Calculated properties

CH2CH surface species on NiSi(010) with Ni and Si in the outermost layer (axis lengths b < a < c) | rev-vdW-DF2 | net Bader charge of the adsorbate: -1.41 e | work function change upon adsorption at one adsorbate per 1.16 nm²: -0.28 eV | highest harmonic vibrational frequency of the adsorbate: 3040 cm-1
O2 adsorbed on Rh(111) precovered with 6.0 Cl per nm², 1.01 nm² cell | rev-vdW-DF2 | net Bader charge of the adsorbate: -0.60 e | work-function difference between the surface with and without the adsorbate: 0.33 eV | highest harmonic vibrational frequency of the adsorbate: 820 cm-1
hexafluoroacetylacetone (enol) adsorbed on bare Si0.5Ge0.5(100), with buckled dimers (p(2×2)), coverage 0.82 per nm², intact | r²SCAN+rVV10 (remark: one random arrangement of the alloy) | net Bader charge of the adsorbate: -1.30 e | ΔE_vac on adsorption: 0.07 eV
CH2C(O)O adsorbed on the Mo (321) facet | rev-vdW-DF2 | net Bader charge of the adsorbate: -1.41 e | work function change upon adsorption at one adsorbate per 1.11 nm²: 0.23 eV | highest harmonic vibrational frequency of the adsorbate: 2629 cm-1
Ru(chd)(CO)2 adsorbed on Ru(10-15), chd: 1,3-cyclohexadiene | rev-vdW-DF2 (remark: some starts fell apart, so it may be short-lived) | net Bader charge of the adsorbate: -0.90 e | work function change upon adsorption at one adsorbate per 1.69 nm²: -0.21 eV | highest harmonic vibrational frequency of the adsorbate: 3058 cm-1
CCCCC on the Si-terminated IrSi(011) surface (axes b < a < c) | rev-vdW-DF2 | net Bader charge of the adsorbate: -2.20 e | work function change upon adsorption at one adsorbate per 1.57 nm²: 0.05 eV | highest harmonic vibrational frequency of the adsorbate: 1856 cm-1
EtSH adsorbed on a free monolayer of WS2, coverage 0.72 × 10¹⁴ cm⁻², molecular state | r²SCAN+rVV10 | net Bader charge of the adsorbate: 0.01 e | ΔE_vac on adsorption: 0.07 eV
SbEt3 adsorbed on α-cristobalite SiO2(101) with 4.9 single silanols per nm², coverage 0.61 per nm², intact | r²SCAN+rVV10 | net Bader charge of the adsorbate: 0.09 e | ΔE_vac on adsorption: -0.29 eV
Co(Me-amd) adsorbed on Si-terminated CoSi2(111), Me-amd: N,N'-dimethylacetamidinate | rev-vdW-DF2 | net Bader charge of the adsorbate: -0.67 e | work function change upon adsorption at one adsorbate per 1.12 nm²: -1.39 eV | highest harmonic vibrational frequency of the adsorbate: 3086 cm-1
AlMe2(OiPr) adsorbed on amorphous HfO2 with 6.7 OH per nm², coverage 0.84 × 10¹⁴ cm⁻², molecular state | r²SCAN+rVV10 (remark: one small patch, and a learned potential made the glass) | net Bader charge of the adsorbate: 0.06 e | ΔE_vac on adsorption: 0.16 eV
CHCHCHCHCO adsorbed on the Co (0001) facet | rev-vdW-DF2 | net Bader charge of the adsorbate: -1.18 e | work function change upon adsorption at one adsorbate per 0.85 nm²: -0.72 eV | highest harmonic vibrational frequency of the adsorbate: 3070 cm-1
CHCCHCCH on the Al/Co-terminated (110) surface of CoAl | rev-vdW-DF2 | net Bader charge of the adsorbate: -2.23 e | work function change upon adsorption at one adsorbate per 0.91 nm²: -0.60 eV | highest harmonic vibrational frequency of the adsorbate: 3008 cm-1
hydroxylated α-Al2O3(0001) (15.3 bridging OH per nm²) with adsorbed AlBr3, coverage 0.73 × 10¹⁴ cm⁻², molecular state | r²SCAN+rVV10 | net Bader charge of the adsorbate: 0.12 e | ΔE_vac on adsorption: 2.10 eV
Ti(C2H4)I3 on Al-terminated γ-TiAl(110) | rev-vdW-DF2 (remark: some starts fell apart, so it may be short-lived) | net Bader charge of the adsorbate: -2.08 e | work function change upon adsorption at one adsorbate per 1.37 nm²: 0.24 eV | highest harmonic vibrational frequency of the adsorbate: 2982 cm-1
AlCl2 on the Al/Sc-terminated (111) surface of Al3Sc | rev-vdW-DF2 | net Bader charge of the adsorbate: -0.58 e | work function change upon adsorption at one adsorbate per 1.16 nm²: 0.50 eV | highest harmonic vibrational frequency of the adsorbate: 519 cm-1
CHCC on (010)-oriented ScSi with a mixed Sc/Si terminating layer (crystal axes chosen so that c < a < b) | rev-vdW-DF2 (remark: the program warned about an electronic state) | net Bader charge of the adsorbate: -1.96 e | work function change upon adsorption at one adsorbate per 1.16 nm²: 0.24 eV | highest harmonic vibrational frequency of the adsorbate: 3153 cm-1